Na2ScPS4 (space group P2/m)
functional: MACE-MPA-0 (machine-learned potential)
energy of formation: -1.04 eV/atom

BaNiSn3 (space group I4mm), +2% equibiaxial strain in (001)
functional: PBEsol+DMFT
largest lasting moment of a d shell in the paramagnet: 0.048 μB
largest instantaneous moment of a d shell: 0.947 μB
mass enhancement of the quasiparticles: 1.104

Al2B3N5 (space group I-4m2), +2% equibiaxial strain in (100)
functional: r2SCAN meta-GGA
computed band gap: 2.95 eV

hcp Au
functional: r2SCAN+SOC
density of states within about 0.2 eV of the Fermi level: 0.303 states/eV per atom

Ta3Rh5 (space group Cmmm)
functional: MACE-MPA-0 (machine-learned potential)
lowest optical phonon at the zone centre (negative if imaginary): 82.10 cm⁻¹

LiAgTa2S6 (space group R3)
functional: DFT (PBEsol)
lowest optical phonon at the zone centre (negative if imaginary): 37.61 cm⁻¹

BiSAt (space group P21/m)
functional: HSE06+D3(BJ)
computed smallest direct gap: 1.910 eV
hole mass (harmonic mean over directions): 0.557 m_e

RbLi2Bi (space group Pmmn)
functional: DFT (PBEsol)
remark: doubtful: the gap is so narrow that the bands may be inverted
mean electron mass: 0.10 m_e

Ga6ScAlO12 (space group R-3)
functional: r2SCAN meta-GGA
density: 5.652 g/cm³
mean distance to the nearest neighbour: 1.901 Å
lattice constant a: 8.467 Å
lattice constant c: 9.686 Å
mean distance from Sc to its 6 nearest neighbours: 2.068 Å
mean distance from Al to its 6 nearest neighbours: 1.892 Å

Rb2CdZnF6 (space group Fm-3m)
functional: DFT (PBEsol)
remark: without LO-TO splitting
top optical phonon: 497 cm-1

YScC (space group P2/m), +0.8% uniaxial strain along [010]
functional: DFT (PBEsol)
volume: 19.9 Å³/atom

Cu2GeS2Se (space group Imm2), +0.5% biaxial strain in the (001) plane
functional: r2SCAN+D3(BJ)-ATM
density of states within about 0.2 eV of the Fermi level: 0.038 states/eV per atom
energy relative to the unstrained cell: 0.287 meV/atom
mean in-plane stress, positive in tension: 0.478 GPa